Computed values

When a Cl6Cs2KRh(110) slab (Fm-3m) (11.2 Å film) is calculated with HSE, the nearest-neighbor distance averaged over all atoms is 2.661 Å, the slab thickness between the outermost nuclei is 10.73 Å and the shortest nearest-neighbor distance is 2.318 Å. When an AlNi2P(010) slab (P21/c) (8.2 Å film) is calculated with r²SCAN, the nearest-neighbor distance averaged over all atoms is 2.247 Å, the slab thickness between the outermost nuclei is 7.675 Å and the shortest nearest-neighbor distance is 2.139 Å. We ran r²SCAN on a CoHfSi(100) slab (I4/mmm) (5.5 Å film) and found that its nearest-neighbor distance averaged over all atoms is 2.397 Å, its slab thickness between the outermost nuclei is 4.025 Å and its shortest nearest-neighbor distance is 2.289 Å. We ran r²SCAN on the (001) surface of V4Rh (C2/m) (13.1 Å film) and found that its nearest-neighbor distance averaged over all atoms is 2.472 Å, its slab thickness between the outermost nuclei is 12.22 Å and its shortest nearest-neighbor distance is 2.383 Å. When the (11-20) surface of Ti2CuAl4 (R3m) (4.2 Å film) is calculated with r²SCAN (remark: doubtful: the cells may differ in a second way, such as a distortion that only some of them made, so their differences needn't come from the stated change), the nearest-neighbor distance averaged over all atoms is 2.573 Å, the slab thickness between the outermost nuclei is 2.890 Å and the shortest nearest-neighbor distance is 2.406 Å. When an Al4Fe7Ga(10-10) slab (P-3m1) (3.5 Å film) is calculated with GGA-PBEsol, the nearest-neighbor distance averaged over all atoms is 2.389 Å, the slab thickness between the outermost nuclei is 2.776 Å and the shortest nearest-neighbor distance is 2.378 Å. We ran r²SCAN on a NbSn2(001) slab (I4/mmm) (18.5 Å film) and found that its nearest-neighbor distance averaged over all atoms is 2.947 Å, its slab thickness between the outermost nuclei is 16.71 Å and its shortest nearest-neighbor distance is 2.904 Å. When a Nb2Si(100) slab (I4/mcm) (12.3 Å film) is calculated with r²SCAN, the nearest-neighbor distance averaged over all atoms is 2.601 Å, the slab thickness between the outermost nuclei is 10.61 Å and the shortest nearest-neighbor distance is 2.557 Å. We ran r²SCAN on the (110) surface of Ag3Cu7 (P4/mmm) (6.0 Å film) and found that its nearest-neighbor distance averaged over all atoms is 2.508 Å, its slab thickness between the outermost nuclei is 4.120 Å and its shortest nearest-neighbor distance is 2.374 Å. We ran GGA-PBEsol on a L12 Co3Ta(311) slab (5.4 Å film) and found that its nearest-neighbor distance averaged over all atoms is 2.413 Å, its slab thickness between the outermost nuclei is 4.183 Å and its shortest nearest-neighbor distance is 2.366 Å. When a slab model of the (111) surface of CLa6Sb2 (about 12 Å thick (on the ordered crystal's own axes), with Gd for the outermost La) is calculated with GGA-PBEsol, the nearest-neighbor distance averaged over all atoms is 2.659 Å, the thickness excluding van der Waals radii is 8.403 Å and the nearest-neighbour distance from a substitution site to the rest of the slab is 2.329 Å. We ran GGA-PBEsol on a (10-11) film of ZrB2 (about 13 Å thick, with Ta for the outermost Zr) and found that its nearest-neighbor distance averaged over all atoms is 2.010 Å, its thickness excluding van der Waals radii is 11.26 Å and its nearest-neighbour distance from a substitution site to the rest of the slab is 2.340 Å. We ran GGA-PBEsol on a Co2MoSi3(11-20) slab (R3m) (9.5 Å film) and found that its nearest-neighbor distance averaged over all atoms is 2.277 Å, its slab thickness between the outermost nuclei is 7.685 Å and its shortest nearest-neighbor distance is 2.232 Å. We ran r²SCAN on a GaGeIr2La(100) slab (P4/nmm) (12.6 Å film) and found that its nearest-neighbor distance averaged over all atoms is 2.607 Å, its slab thickness between the outermost nuclei is 10.97 Å and its shortest nearest-neighbor distance is 2.417 Å. We ran r²SCAN on the (110) surface of Sc2Au3Ag (P4mm) (12.4 Å film) and found that its nearest-neighbor distance averaged over all atoms is 2.839 Å, its slab thickness between the outermost nuclei is 10.08 Å and its shortest nearest-neighbor distance is 2.802 Å. We ran HSE on a CdS(11-20) slab (R3m) (10.3 Å film) and found that its nearest-neighbor distance averaged over all atoms is 2.496 Å, its slab thickness between the outermost nuclei is 8.603 Å and its shortest nearest-neighbor distance is 2.445 Å. We ran r²SCAN on a cubic GeMg2(110) slab (9.0 Å film) and found that its nearest-neighbor distance averaged over all atoms is 2.712 Å, its slab thickness between the outermost nuclei is 6.778 Å and its shortest nearest-neighbor distance is 2.686 Å. When the (001) surface of Pd4Ag (Immm) (6.9 Å film) is calculated with r²SCAN, the nearest-neighbor distance averaged over all atoms is 2.694 Å, the slab thickness between the outermost nuclei is 5.415 Å and the shortest nearest-neighbor distance is 2.690 Å. We ran r²SCAN on the (101) surface of Sr3Au2Sn (P4/mmm) (3.6 Å film) and found that its nearest-neighbor distance averaged over all atoms is 3.103 Å, its slab thickness between the outermost nuclei is 3.035 Å and its shortest nearest-neighbor distance is 3.060 Å. When a La3NiPt2Sn3(10-10) slab (P-62m) (13.1 Å film) is calculated with r²SCAN, the nearest-neighbor distance averaged over all atoms is 2.869 Å, the slab thickness between the outermost nuclei is 11.77 Å and the shortest nearest-neighbor distance is 2.709 Å. We ran HSE on an orthorhombic perovskite InO3Y(100) slab (11.6 Å film) and found that its nearest-neighbor distance averaged over all atoms is 2.128 Å, its slab thickness between the outermost nuclei is 10.26 Å and its shortest nearest-neighbor distance is 2.072 Å. We ran r²SCAN on an AsCu2NiS4(100) slab (I-42m) (5.2 Å film) and found that its nearest-neighbor distance averaged over all atoms is 2.185 Å, its slab thickness between the outermost nuclei is 4.952 Å and its shortest nearest-neighbor distance is 2.129 Å. We ran HSE on a F6Li2Sn(001) slab (P42/mnm) (13.8 Å film) and found that its nearest-neighbor distance averaged over all atoms is 1.957 Å, its slab thickness between the outermost nuclei is 12.09 Å and its shortest nearest-neighbor distance is 1.862 Å. When a CsI5Rb4(11-20) slab (R-3m) (10.4 Å film) is calculated with HSE, the nearest-neighbor distance averaged over all atoms is 3.631 Å, the slab thickness between the outermost nuclei is 8.067 Å and the shortest nearest-neighbor distance is 3.593 Å. When a Cr(311) slab (Im-3m) (6.4 Å film) is calculated with r²SCAN, the nearest-neighbor distance averaged over all atoms is 2.244 Å, the slab thickness between the outermost nuclei is 5.496 Å and the shortest nearest-neighbor distance is 2.133 Å. When a slab model of the (001) surface of As2GeNi5 (about 11 Å thick (on the ordered crystal's own axes), with Bi for the outermost As) is calculated with GGA-PBEsol, the nearest-neighbor distance averaged over all atoms is 2.391 Å, the thickness excluding van der Waals radii is 11.07 Å and the nearest-neighbour distance from a substitution site to the rest of the slab is 2.675 Å. When an Ag3AsS4(100) slab (I-42m) (14.1 Å film) is calculated with HSE, the nearest-neighbor distance averaged over all atoms is 2.297 Å, the slab thickness between the outermost nuclei is 14.37 Å and the shortest nearest-neighbor distance is 2.139 Å. When an Ag2Sn(100) slab (I4/mmm) (9.1 Å film) is calculated with r²SCAN, the nearest-neighbor distance averaged over all atoms is 2.863 Å, the slab thickness between the outermost nuclei is 7.289 Å and the shortest nearest-neighbor distance is 2.837 Å. When a Sn2Sr5(001) slab (C2/c) (4.2 Å film) is calculated with r²SCAN, the nearest-neighbor distance averaged over all atoms is 3.277 Å, the slab thickness between the outermost nuclei is 3.618 Å and the shortest nearest-neighbor distance is 3.256 Å. We ran r²SCAN on a CoCu5Sn6(11-20) slab (R-3) (10.6 Å film) and found that its nearest-neighbor distance averaged over all atoms is 2.530 Å, its slab thickness between the outermost nuclei is 9.283 Å and its shortest nearest-neighbor distance is 2.476 Å. When a CaF6Sn(001) slab (Fm-3m) (8.4 Å film) is calculated with HSE, the nearest-neighbor distance averaged over all atoms is 2.001 Å, the slab thickness between the outermost nuclei is 8.388 Å and the shortest nearest-neighbor distance is 1.902 Å. When the (11-20) surface of In4P3Sb (R3m) (8.5 Å film) is calculated with r²SCAN, the nearest-neighbor distance averaged over all atoms is 2.569 Å, the slab thickness between the outermost nuclei is 7.773 Å and the shortest nearest-neighbor distance is 2.518 Å.